DFT results

Q: What does PBE give for the (010) surface of yttrium scandium nitride Y2Sc3N5 in #71 (9.3 Å film)?
A: The E_vac − E_VBM is 3.29 eV.

Task: estimate the PBEsol result for Y2CoAgBi2 intermetallic in #160.
Answer: heat of formation -0.53 eV per atom

Q: What does MACE-MPA-0 (machine-learned potential) give for the copper iron selenide CuFeSe2 in #156?
A: The lowest zone-center optical phonon frequency (negative if imaginary) is 44.63 cm⁻¹.

Task: estimate the r2SCAN result for Zr substituting for Nb in HfNbC2 in R-3m (1 in 7).
Answer: substitution energy -0.65 eV